Relaxed structures from a DFT study of B substituting for Si at the coincidence interface of Si-terminated CoSi2(111) with N-terminated wurtzite AlN(000-1)

They can include metastable forms and reference structures, such as a clean host or a free molecule. Learned potentials proposed many of the starting structures, and made any amorphous part.

A slab (Al52BCo36N52Si71, net moment 8 μB), relaxed in r2SCAN with the first 53 atoms held:
212
Lattice="11.2757 0 0 -5.6379 9.765 0 0 0 33.66" pbc="T T F"
N 0.176 6.709 13.651
N 9.715 0.719 13.846
N 4.488 2.232 13.799
N 7.559 2.936 13.782
N -0.649 3.712 13.794
N 2.351 4.533 13.793
N 5.415 5.24 13.789
N -2.798 5.924 13.778
N 3.19 7.514 13.79
N 6.253 8.213 13.85
N -2.012 8.928 13.806
N 0.988 9.7 13.783
N 1.488 1.466 13.862
Al 6.229 1.706 14.346
Al 3.259 0.918 14.441
Al 9.303 2.517 14.44
Al 4.09 4 14.354
Al 7.144 4.7 14.353
Al -1.04 5.482 14.376
Al 1.856 6.281 14.371
Al 4.889 6.96 14.434
Al -0.272 8.388 14.364
Al 1.117 3.248 14.46
Al -3.301 7.631 14.463
Al 2.716 9.279 14.459
Al 0.179 0.21 14.569
Si 2.111 7.807 16.637
Si -1.71 7.852 16.642
Si 2.057 1.276 16.737
Si 9.616 1.294 16.721
Si 0.177 4.501 16.654
Si 5.817 7.832 16.716
Si 5.848 1.311 16.752
Si 3.943 4.515 16.758
Si 7.682 4.557 16.756
Co 0.189 6.721 16.759
Co 0.189 0.208 17.189
Co 3.943 0.233 17.203
Co 7.775 0.165 17.151
Co -1.701 3.445 17.211
Co 1.996 3.418 17.222
Co 3.966 6.725 17.178
Co -3.564 6.808 17.154
Co 5.824 3.458 17.36
Si -1.681 5.663 17.95
Si 2.048 5.628 17.963
Si 0.211 8.884 17.974
Si 7.712 2.344 18.084
Si 0.158 2.354 18.128
Si 3.924 2.384 18.12
Si 5.842 5.656 18.052
Si -3.567 8.929 18.094
Si 3.972 8.88 18.094
N 3.216 0.968 6.536
N 9.28 2.467 6.5
N 4.081 3.968 6.55
N -1.122 5.465 6.548
N 4.951 6.968 6.5
N -0.26 8.471 6.539
N 0.175 0.207 6.617
N 6.244 1.714 6.627
N 1.04 3.209 6.615
N 7.111 4.719 6.625
N 1.91 6.225 6.621
N -3.29 7.731 6.614
N 2.782 9.23 6.613
Al 9.705 0.783 6.947
Al 4.462 2.233 6.927
Al -0.749 3.721 6.897
Al 5.327 5.244 6.912
Al 0.121 6.737 6.909
Al 3.281 7.458 6.939
Al 6.201 8.173 6.949
Al -1.95 9.019 6.909
Al 1.001 9.681 6.95
Al 1.532 1.44 6.964
Al 7.609 2.947 6.953
Al 2.391 4.451 6.957
Al -2.806 5.96 6.951
N 9.731 0.691 8.893
N 1.466 1.464 8.903
N 4.523 2.202 8.908
N 7.544 2.968 8.904
N -0.668 3.696 8.882
N 2.339 4.465 8.896
N 5.394 5.22 8.901
N -2.875 5.973 8.891
N 0.197 6.716 8.888
N 3.206 7.483 8.886
N 6.259 8.24 8.895
N -2.011 8.961 8.887
N 1.062 9.745 8.892
Al -1.113 5.453 9.343
Al -0.262 8.475 9.348
Al 0.181 0.21 9.448
Al 3.212 0.951 9.395
Al 6.247 1.719 9.431
Al 9.299 2.458 9.382
Al 1.045 3.213 9.432
Al 4.093 3.964 9.385
Al 7.111 4.718 9.427
Al 1.918 6.223 9.403
Al 4.954 6.976 9.384
Al -3.296 7.723 9.428
Al 2.784 9.23 9.428
N 3.204 0.952 11.349
N 9.299 2.456 11.333
N 4.084 3.975 11.339
N -1.12 5.448 11.282
N 1.931 6.23 11.313
N 4.948 6.987 11.337
N -0.27 8.48 11.29
N 2.777 9.241 11.349
N 0.181 0.21 11.376
N 6.243 1.711 11.357
N 1.065 3.21 11.358
N 7.126 4.71 11.351
N -3.302 7.707 11.353
Al 0.175 6.718 11.764
Al 9.723 0.714 11.908
Al 1.482 1.459 11.917
Al 4.498 2.216 11.862
Al 7.564 2.951 11.86
Al -0.674 3.714 11.854
Al 2.351 4.488 11.864
Al 5.39 5.232 11.856
Al -2.832 5.955 11.854
Al 3.211 7.489 11.862
Al 6.249 8.222 11.91
Al -1.998 8.958 11.861
Al 1.026 9.711 11.857
Si 7.719 0.201 19.545
Si -3.571 6.738 19.536
Si 0.189 6.722 19.487
Si 3.954 6.724 19.543
Si 0.187 0.207 19.57
Si 3.94 0.216 19.563
Si -1.696 3.457 19.56
Si 2.05 3.456 19.574
Si 5.825 3.466 19.644
Co -1.671 5.649 20.224
Co 2.049 5.65 20.233
Co 0.192 8.868 20.235
Co 5.833 5.668 20.345
Co -3.566 8.892 20.338
Co 3.945 8.884 20.337
Co 0.18 2.377 20.359
Co 3.921 2.368 20.382
Co 7.728 2.355 20.36
Si 2.057 1.289 21.14
Si 5.827 1.272 21.078
Si 9.589 1.283 21.136
Si 0.186 4.562 21.077
Si 3.934 4.568 21.071
Si 7.725 4.558 21.064
Si -1.68 7.8 21.076
Si 2.061 7.798 21.079
Si 5.83 7.814 21.125
Si 0.186 2.387 22.626
Si -1.681 5.644 22.564
Si 2.06 5.644 22.57
Si -3.561 8.887 22.611
Si 0.192 8.88 22.571
Si 3.944 8.886 22.612
Si 3.898 2.353 22.681
Si 7.752 2.352 22.666
Si 5.828 5.69 22.656
Co 5.825 1.283 23.374
Co 0.189 4.562 23.369
Co 3.939 4.559 23.367
Co 7.717 4.555 23.361
Co -1.682 7.802 23.368
Co 2.062 7.803 23.37
B 0.185 0.208 23.51
Co 1.939 1.22 23.489
Co 9.708 1.22 23.485
Co 5.83 7.949 23.477
Si 3.957 0.198 24.149
Si -1.686 3.48 24.144
Si 2.064 3.481 24.147
Si 5.829 3.467 24.137
Si -3.553 6.715 24.143
Si 3.936 6.719 24.145
Si 7.694 0.199 24.15
Si 0.19 6.722 24.165
Co 0.19 0.212 25.495
Si 2.153 1.346 25.732
Si 5.827 1.279 25.677
Si 9.501 1.346 25.731
Si 0.189 4.571 25.671
Si 3.933 4.562 25.672
Si 7.722 4.562 25.668
Si 5.828 7.71 25.724
Si -1.674 7.798 25.669
Si 2.054 7.8 25.671
Co -1.697 3.463 26.449
Co 5.827 3.469 26.43
Co -3.577 6.719 26.447
Co 3.957 6.72 26.45
Co 3.947 0.22 26.453
Co 7.708 0.222 26.455
Co 2.076 3.463 26.45
Co 0.19 6.723 26.467
Si 0.188 2.36 26.897
Si -3.59 8.902 26.897
Si 3.968 8.903 26.899
Si 3.982 2.402 27.097
Si 7.673 2.404 27.099
Si -1.687 5.639 27.12
Si 2.066 5.639 27.122
Si 5.829 5.599 27.097
Si 0.189 8.887 27.124

A slab (Al52BCo36N52Si71, net moment 8 μB), relaxed in r2SCAN with the first 53 atoms held:
212
Lattice="11.2757 0 0 -5.6379 9.765 0 0 0 33.66" pbc="T T F"
N 0.176 6.709 13.651
N 9.715 0.719 13.846
N 4.488 2.232 13.799
N 7.559 2.936 13.782
N -0.649 3.712 13.794
N 2.351 4.533 13.793
N 5.415 5.24 13.789
N -2.798 5.924 13.778
N 3.19 7.514 13.79
N 6.253 8.213 13.85
N -2.012 8.928 13.806
N 0.988 9.7 13.783
N 1.488 1.466 13.862
Al 6.229 1.706 14.346
Al 3.259 0.918 14.441
Al 9.303 2.517 14.44
Al 4.09 4 14.354
Al 7.144 4.7 14.353
Al -1.04 5.482 14.376
Al 1.856 6.281 14.371
Al 4.889 6.96 14.434
Al -0.272 8.388 14.364
Al 1.117 3.248 14.46
Al -3.301 7.631 14.463
Al 2.716 9.279 14.459
Al 0.179 0.21 14.569
Si 2.111 7.807 16.637
Si -1.71 7.852 16.642
Si 2.057 1.276 16.737
Si 9.616 1.294 16.721
Si 0.177 4.501 16.654
Si 5.817 7.832 16.716
Si 5.848 1.311 16.752
Si 3.943 4.515 16.758
Si 7.682 4.557 16.756
Co 0.189 6.721 16.759
Co 0.189 0.208 17.189
Co 3.943 0.233 17.203
Co 7.775 0.165 17.151
Co -1.701 3.445 17.211
Co 1.996 3.418 17.222
Co 3.966 6.725 17.178
Co -3.564 6.808 17.154
Co 5.824 3.458 17.36
Si -1.681 5.663 17.95
Si 2.048 5.628 17.963
Si 0.211 8.884 17.974
Si 7.712 2.344 18.084
Si 0.158 2.354 18.128
Si 3.924 2.384 18.12
Si 5.842 5.656 18.052
Si -3.567 8.929 18.094
Si 3.972 8.88 18.094
N 3.216 0.968 6.537
N 9.28 2.467 6.5
N -1.122 5.465 6.548
N 4.951 6.968 6.5
N -0.26 8.471 6.539
N 0.175 0.207 6.617
N 6.244 1.714 6.627
N 1.04 3.209 6.616
N 4.081 3.968 6.55
N 7.111 4.719 6.625
N 1.91 6.225 6.621
N -3.29 7.731 6.614
N 2.782 9.23 6.613
Al 9.705 0.783 6.947
Al 4.462 2.233 6.928
Al -0.749 3.721 6.897
Al 5.327 5.244 6.912
Al 0.121 6.737 6.909
Al 3.281 7.458 6.939
Al 6.201 8.173 6.949
Al -1.95 9.019 6.909
Al 1.001 9.681 6.95
Al 1.532 1.44 6.964
Al 7.609 2.947 6.953
Al 2.391 4.451 6.957
Al -2.806 5.959 6.951
N 9.731 0.691 8.893
N 1.466 1.464 8.904
N 4.523 2.202 8.908
N 7.544 2.968 8.904
N -0.668 3.696 8.882
N 2.339 4.465 8.897
N 5.394 5.22 8.902
N -2.875 5.972 8.891
N 0.197 6.716 8.888
N 3.206 7.483 8.887
N 6.259 8.24 8.896
N -2.011 8.961 8.888
N 1.062 9.745 8.892
Al -1.113 5.453 9.343
Al -0.262 8.475 9.348
Al 0.181 0.21 9.448
Al 3.212 0.951 9.394
Al 6.247 1.719 9.431
Al 9.299 2.458 9.382
Al 1.045 3.213 9.432
Al 4.093 3.964 9.385
Al 7.111 4.718 9.427
Al 1.918 6.223 9.403
Al 4.954 6.976 9.384
Al -3.296 7.723 9.428
Al 2.784 9.229 9.428
N 3.204 0.952 11.349
N 9.299 2.456 11.333
N 4.084 3.975 11.339
N -1.12 5.448 11.282
N 1.931 6.229 11.313
N 4.948 6.986 11.337
N -0.27 8.48 11.29
N 2.777 9.241 11.349
N 0.181 0.21 11.376
N 6.243 1.71 11.357
N 1.065 3.21 11.358
N 7.126 4.71 11.351
N -3.302 7.707 11.354
Al 0.175 6.718 11.764
Al 9.723 0.714 11.908
Al 1.482 1.459 11.916
Al 4.498 2.216 11.862
Al 7.564 2.951 11.86
Al -0.674 3.714 11.854
Al 2.351 4.488 11.864
Al 5.39 5.232 11.855
Al -2.832 5.955 11.854
Al 3.211 7.489 11.862
Al 6.249 8.222 11.91
Al -1.998 8.958 11.861
Al 1.026 9.71 11.857
Si 7.72 0.197 19.543
Si -3.565 6.735 19.529
Si 0.19 6.724 19.484
Si 3.951 6.72 19.537
Si 0.188 0.226 19.567
Si 3.94 0.213 19.561
Si 5.827 3.421 19.645
Si -1.695 3.458 19.56
Si 2.051 3.456 19.573
Co -1.673 5.655 20.224
Co 2.054 5.654 20.233
Co 0.193 8.866 20.232
Co 5.834 5.625 20.3
Co -3.571 8.904 20.34
Co 3.951 8.898 20.338
Co 3.905 2.343 20.404
Co 7.747 2.33 20.384
Co 0.18 2.394 20.366
Si 5.83 7.783 20.994
Si 5.829 1.26 21.08
Si 7.732 4.547 21.056
Si 0.187 4.594 21.079
Si 3.931 4.555 21.062
Si -1.686 7.811 21.069
Si 2.068 7.808 21.073
Si 2.024 1.279 21.187
Si 9.626 1.273 21.187
Si 0.189 2.535 22.602
Si 5.832 5.5 22.6
Si -1.683 5.68 22.563
Si 2.068 5.68 22.569
Si -3.631 8.887 22.641
Si 0.194 8.903 22.567
Si 4.02 8.882 22.639
Si 3.84 2.322 22.703
Si 7.816 2.32 22.691
Co 5.834 7.649 23.244
Co 5.829 1.298 23.382
Co 3.902 4.498 23.361
Co 7.762 4.494 23.356
Co 0.192 4.643 23.381
Co -1.694 7.859 23.354
Co 2.08 7.86 23.357
Co 1.737 1.202 23.585
Co 9.921 1.197 23.587
B -5.444 9.542 23.838
Si -3.542 6.686 24.074
Si 3.932 6.689 24.075
Si 3.911 0.237 24.154
Si 7.747 0.238 24.155
Si -1.645 3.508 24.187
Si 2.03 3.51 24.188
Si 5.832 3.477 24.15
Si 0.193 6.8 24.167
Si 5.833 7.895 25.493
Co 0.194 0.399 25.74
Si 5.832 1.38 25.693
Si 3.941 4.646 25.663
Si 7.723 4.645 25.66
Si 0.194 4.688 25.686
Si -1.673 7.908 25.656
Si 2.061 7.91 25.658
Si 2.15 1.486 25.799
Si 9.515 1.488 25.802
Co 3.945 0.329 26.442
Co 7.72 0.331 26.442
Co 5.832 3.58 26.435
Co -3.593 6.848 26.355
Co 3.983 6.849 26.355
Co -1.691 3.609 26.493
Co 2.08 3.607 26.493
Co 0.194 6.844 26.473
Si -3.645 9.012 26.868
Si 4.033 9.013 26.868
Si 0.194 2.501 26.997
Si 5.832 5.751 27.013
Si 3.988 2.509 27.132
Si 7.677 2.511 27.133
Si -1.716 5.79 27.103
Si 2.104 5.789 27.102
Si 0.195 9.002 27.123

A slab (Al52BCo36N52Si71, net moment 8 μB), relaxed in r2SCAN with the first 53 atoms held:
212
Lattice="11.2757 0 0 -5.6379 9.765 0 0 0 33.66" pbc="T T F"
N 0.176 6.709 13.651
N 9.715 0.719 13.846
N 4.488 2.232 13.799
N 7.559 2.936 13.782
N -0.649 3.712 13.794
N 2.351 4.533 13.793
N 5.415 5.24 13.789
N -2.798 5.924 13.778
N 3.19 7.514 13.79
N 6.253 8.213 13.85
N -2.012 8.928 13.806
N 0.988 9.7 13.783
N 1.488 1.466 13.862
Al 6.229 1.706 14.346
Al 3.259 0.918 14.441
Al 9.303 2.517 14.44
Al 4.09 4 14.354
Al 7.144 4.7 14.353
Al -1.04 5.482 14.376
Al 1.856 6.281 14.371
Al 4.889 6.96 14.434
Al -0.272 8.388 14.364
Al 1.117 3.248 14.46
Al -3.301 7.631 14.463
Al 2.716 9.279 14.459
Al 0.179 0.21 14.569
Si 2.111 7.807 16.637
Si -1.71 7.852 16.642
Si 2.057 1.276 16.737
Si 9.616 1.294 16.721
Si 0.177 4.501 16.654
Si 5.817 7.832 16.716
Si 5.848 1.311 16.752
Si 3.943 4.515 16.758
Si 7.682 4.557 16.756
Co 0.189 6.721 16.759
Co 0.189 0.208 17.189
Co 3.943 0.233 17.203
Co 7.775 0.165 17.151
Co -1.701 3.445 17.211
Co 1.996 3.418 17.222
Co 3.966 6.725 17.178
Co -3.564 6.808 17.154
Co 5.824 3.458 17.36
Si -1.681 5.663 17.95
Si 2.048 5.628 17.963
Si 0.211 8.884 17.974
Si 7.712 2.344 18.084
Si 0.158 2.354 18.128
Si 3.924 2.384 18.12
Si 5.842 5.656 18.052
Si -3.567 8.929 18.094
Si 3.972 8.88 18.094
N 3.216 0.968 6.537
N 9.28 2.467 6.501
N 4.081 3.968 6.55
N -1.122 5.465 6.548
N 4.951 6.967 6.501
N -0.26 8.471 6.539
N 0.175 0.207 6.617
N 6.244 1.714 6.627
N 1.04 3.209 6.616
N 7.111 4.72 6.626
N 1.91 6.225 6.622
N -3.29 7.731 6.614
N 2.782 9.23 6.614
Al 9.705 0.783 6.947
Al 4.462 2.234 6.927
Al -0.749 3.721 6.897
Al 5.327 5.243 6.912
Al 0.121 6.737 6.909
Al 3.281 7.458 6.939
Al 6.201 8.173 6.949
Al -1.95 9.019 6.909
Al 1.532 1.44 6.965
Al 7.609 2.947 6.953
Al 2.392 4.451 6.957
Al -2.806 5.96 6.951
Al 1.001 9.681 6.95
N 9.731 0.691 8.894
N 1.466 1.464 8.904
N 4.524 2.202 8.908
N 7.544 2.968 8.905
N -0.668 3.696 8.882
N 2.34 4.465 8.897
N 5.394 5.22 8.902
N -2.875 5.973 8.892
N 0.197 6.716 8.889
N 3.206 7.483 8.887
N 6.26 8.24 8.896
N -2.011 8.961 8.888
N 1.062 9.745 8.892
Al -1.113 5.454 9.343
Al -0.262 8.475 9.348
Al 0.181 0.21 9.448
Al 3.212 0.951 9.394
Al 6.247 1.719 9.432
Al 9.299 2.458 9.382
Al 1.045 3.213 9.432
Al 4.093 3.964 9.384
Al 7.111 4.718 9.427
Al 1.918 6.223 9.403
Al 4.954 6.976 9.384
Al -3.296 7.723 9.429
Al 2.784 9.229 9.428
N 3.204 0.952 11.349
N 9.299 2.456 11.333
N 4.084 3.975 11.339
N -1.12 5.448 11.282
N 1.931 6.23 11.312
N 4.948 6.987 11.337
N -0.27 8.48 11.29
N 2.778 9.241 11.35
N 0.181 0.21 11.376
N 6.243 1.71 11.358
N 1.065 3.21 11.358
N 7.126 4.71 11.352
N -3.302 7.707 11.354
Al 0.175 6.718 11.764
Al 9.723 0.715 11.907
Al 1.483 1.459 11.916
Al 4.498 2.216 11.862
Al 7.564 2.951 11.859
Al -0.674 3.714 11.854
Al 2.351 4.488 11.864
Al 5.39 5.232 11.856
Al -2.831 5.955 11.854
Al 3.211 7.489 11.862
Al 6.249 8.222 11.91
Al -1.998 8.958 11.861
Al 1.026 9.71 11.857
Si 7.718 0.202 19.546
Si -3.57 6.734 19.539
Si 0.19 6.719 19.488
Si 3.954 6.72 19.546
Si 0.188 0.209 19.579
Si 3.943 0.217 19.564
Si -1.697 3.457 19.565
Si 2.053 3.456 19.577
Si 5.826 3.465 19.632
Co -1.669 5.648 20.228
Co 2.049 5.648 20.238
Co 0.193 8.864 20.238
Co 7.716 2.364 20.342
Co 5.833 5.652 20.327
Co -3.568 8.893 20.34
Co 3.949 8.885 20.338
Co 0.181 2.375 20.365
Co 3.934 2.376 20.363
Si 2.064 1.292 21.115
Si 5.828 1.272 21.074
Si 9.585 1.287 21.112
Si 0.188 4.558 21.084
Si 3.937 4.567 21.073
Si 7.725 4.559 21.068
Si -1.684 7.801 21.073
Si 2.067 7.798 21.076
Si 5.831 7.805 21.101
Si 7.713 2.383 22.638
Si -1.683 5.64 22.568
Si 2.072 5.639 22.573
Si 5.834 5.64 22.634
Si -3.566 8.887 22.641
Si 0.196 8.883 22.573
Si 3.957 8.884 22.64
Si 0.193 2.382 22.664
Si 3.952 2.385 22.652
Co 2.082 1.289 23.416
Co 5.833 1.286 23.37
Co 9.58 1.286 23.413
Co 0.194 4.574 23.38
Co 3.944 4.561 23.379
Co 7.724 4.557 23.373
Co -1.681 7.798 23.365
Co 2.071 7.798 23.367
Co 5.835 7.804 23.407
Si 3.963 0.198 24.131
Si 7.702 0.196 24.132
Si -1.678 3.472 24.137
Si 2.067 3.475 24.141
Si 5.835 3.468 24.134
Si 0.195 6.729 24.13
Si 0.194 0.21 24.154
Si -3.554 6.72 24.151
Si 3.948 6.723 24.151
Si 2.103 1.279 25.708
Si 5.834 1.293 25.659
Si 9.564 1.277 25.707
Si 0.196 4.587 25.682
Si 3.956 4.559 25.683
Si 7.713 4.557 25.679
Si -1.68 7.804 25.655
Si 2.072 7.804 25.655
Si 5.834 7.8 25.707
Co 4.064 0.148 26.434
Co 7.605 0.146 26.437
Co 0.197 0.213 26.432
Co -1.68 3.465 26.418
Co 2.073 3.466 26.422
Co 5.835 3.458 26.432
Co -3.548 6.726 26.45
Co 0.197 6.846 26.439
B 0.196 8.891 26.436
Co 3.941 6.728 26.451
Si 0.196 2.386 27.048
Si 3.936 2.377 27.057
Si 7.734 2.376 27.058
Si -1.662 5.615 27.072
Si 2.055 5.615 27.074
Si 5.835 5.632 27.103
Si -3.565 8.913 27.073
Si 3.959 8.914 27.074

A slab (Al52BCo36N52Si71, net moment 8 μB), relaxed in r2SCAN with the first 53 atoms held:
212
Lattice="11.2757 0 0 -5.6379 9.765 0 0 0 33.66" pbc="T T F"
N 0.176 6.709 13.651
N 9.715 0.719 13.846
N 4.488 2.232 13.799
N 7.559 2.936 13.782
N -0.649 3.712 13.794
N 2.351 4.533 13.793
N 5.415 5.24 13.789
N -2.798 5.924 13.778
N 3.19 7.514 13.79
N 6.253 8.213 13.85
N -2.012 8.928 13.806
N 0.988 9.7 13.783
N 1.488 1.466 13.862
Al 6.229 1.706 14.346
Al 3.259 0.918 14.441
Al 9.303 2.517 14.44
Al 4.09 4 14.354
Al 7.144 4.7 14.353
Al -1.04 5.482 14.376
Al 1.856 6.281 14.371
Al 4.889 6.96 14.434
Al -0.272 8.388 14.364
Al 1.117 3.248 14.46
Al -3.301 7.631 14.463
Al 2.716 9.279 14.459
Al 0.179 0.21 14.569
Si 2.111 7.807 16.637
Si -1.71 7.852 16.642
Si 2.057 1.276 16.737
Si 9.616 1.294 16.721
Si 0.177 4.501 16.654
Si 5.817 7.832 16.716
Si 5.848 1.311 16.752
Si 3.943 4.515 16.758
Si 7.682 4.557 16.756
Co 0.189 6.721 16.759
Co 0.189 0.208 17.189
Co 3.943 0.233 17.203
Co 7.775 0.165 17.151
Co -1.701 3.445 17.211
Co 1.996 3.418 17.222
Co 3.966 6.725 17.178
Co -3.564 6.808 17.154
Co 5.824 3.458 17.36
Si -1.681 5.663 17.95
Si 2.048 5.628 17.963
Si 0.211 8.884 17.974
Si 7.712 2.344 18.084
Si 0.158 2.354 18.128
Si 3.924 2.384 18.12
Si 5.842 5.656 18.052
Si -3.567 8.929 18.094
Si 3.972 8.88 18.094
N 3.216 0.968 6.536
N 9.28 2.467 6.501
N -1.122 5.465 6.549
N 4.951 6.968 6.5
N -0.26 8.471 6.54
N 0.176 0.207 6.617
N 6.244 1.714 6.627
N 1.04 3.209 6.616
N 4.081 3.968 6.55
N 7.111 4.72 6.626
N 1.91 6.225 6.622
N -3.29 7.731 6.614
N 2.782 9.23 6.613
Al 9.705 0.783 6.947
Al 4.462 2.233 6.927
Al -0.749 3.721 6.897
Al 5.327 5.244 6.912
Al 0.121 6.737 6.91
Al 3.281 7.458 6.939
Al 6.202 8.173 6.949
Al -1.95 9.019 6.909
Al 1.532 1.44 6.964
Al 7.609 2.947 6.953
Al 2.391 4.451 6.957
Al -2.806 5.96 6.951
Al 1.001 9.682 6.95
N 9.731 0.691 8.894
N 1.466 1.464 8.904
N 4.523 2.202 8.908
N 7.544 2.968 8.904
N -0.668 3.696 8.882
N 2.34 4.465 8.897
N 5.394 5.22 8.902
N -2.875 5.973 8.892
N 0.197 6.716 8.889
N 3.206 7.483 8.887
N 6.259 8.24 8.896
N -2.011 8.961 8.888
N 1.062 9.745 8.892
Al -1.113 5.454 9.343
Al -0.262 8.475 9.348
Al 0.181 0.21 9.448
Al 3.212 0.951 9.394
Al 6.247 1.719 9.431
Al 9.299 2.458 9.382
Al 1.045 3.213 9.432
Al 4.093 3.964 9.385
Al 7.111 4.718 9.427
Al 1.918 6.223 9.403
Al 4.954 6.976 9.384
Al -3.296 7.723 9.428
Al 2.784 9.23 9.428
N 3.204 0.952 11.349
N 9.299 2.456 11.333
N 4.084 3.975 11.339
N -1.12 5.448 11.282
N 1.931 6.23 11.313
N 4.948 6.987 11.337
N -0.27 8.48 11.29
N 2.777 9.241 11.349
N 0.181 0.21 11.376
N 6.243 1.711 11.357
N 1.065 3.21 11.358
N 7.126 4.71 11.352
N -3.302 7.707 11.354
Al 0.175 6.718 11.763
Al 9.723 0.715 11.907
Al 1.482 1.46 11.916
Al 4.498 2.216 11.862
Al 7.564 2.951 11.859
Al -0.674 3.714 11.854
Al 2.351 4.488 11.864
Al 5.39 5.232 11.856
Al -2.832 5.955 11.854
Al 3.211 7.489 11.862
Al 6.249 8.222 11.91
Al -1.998 8.958 11.861
Al 1.026 9.711 11.857
Si 7.722 0.2 19.544
Si 0.191 6.721 19.477
Si 3.948 6.717 19.543
Si 0.187 0.215 19.574
Si 3.948 0.219 19.561
Si 2.07 3.447 19.57
Si -1.698 3.461 19.555
Si 5.825 3.462 19.629
Si -3.608 6.759 19.556
Co 2.055 5.638 20.242
Co -1.697 5.672 20.197
Co 0.197 8.857 20.234
Co 7.725 2.366 20.337
Co 3.951 8.884 20.332
Co 0.192 2.376 20.363
Co 3.955 2.364 20.368
Co 5.791 5.639 20.367
Co -3.578 8.94 20.381
Si 0.152 4.579 20.988
Si 7.716 4.563 21.049
Si 5.862 1.252 21.075
Si 9.595 1.284 21.097
Si 3.91 4.536 21.142
Si -1.69 7.816 21.064
Si 2.076 7.788 21.069
Si 5.827 7.81 21.101
Si 2.074 1.336 21.188
Si -1.775 5.699 22.535
Si 4.087 2.3 22.599
Si 7.757 2.354 22.631
Si 2.032 5.585 22.581
Si 0.237 8.859 22.568
Si 3.984 8.875 22.633
Si 0.23 2.44 22.654
Si 5.742 5.578 22.675
Si -3.549 9.004 22.69
Co 0.075 4.63 23.234
Co 7.663 4.55 23.348
Co 5.908 1.237 23.381
Co 9.658 1.275 23.387
Co 2.12 7.758 23.353
Co 5.861 7.797 23.401
Co -1.698 7.859 23.358
Co 3.713 4.327 23.547
Co 2.162 1.619 23.584
B 1.708 3.679 23.824
Si -1.706 3.476 24.076
Si 0.184 6.746 24.078
Si 3.97 6.67 24.147
Si 0.257 0.223 24.165
Si 4.014 0.211 24.187
Si 7.783 0.162 24.161
Si 5.86 3.413 24.162
Si -3.529 6.707 24.157
Si 0.281 4.508 25.482
Si 5.955 1.224 25.685
Si 9.686 1.23 25.682
Co 2.251 3.371 25.725
Si 7.802 4.501 25.655
Si -1.589 7.763 25.662
Si 2.174 7.756 25.654
Si 5.92 7.762 25.709
Si 2.209 1.133 25.8
Si 4.164 4.526 25.769
Co -1.55 3.427 26.357
Co 0.301 6.628 26.362
Co -3.455 6.662 26.444
Co 4.059 6.652 26.436
Co 4.081 0.133 26.492
Co 7.824 0.144 26.46
Co 0.314 0.159 26.454
Co 5.967 3.403 26.465
Si 0.358 2.396 26.867
Si 2.151 5.494 26.864
Si 4.07 2.324 26.981
Si -1.574 5.575 27.028
Si 7.86 2.332 27.084
Si 5.967 5.594 27.126
Si -3.455 8.793 27.142
Si 0.318 8.785 27.101
Si 4.058 8.83 27.117
